When monoclinic copper germanium sulfide is calculated with HSE06, the volume per atom is 18.7 A^3/atom.
When Cu3TiZr2 [P4/mmm, No. 123] is calculated with HSE12s, the volume per atom is 16.8 A^3/atom.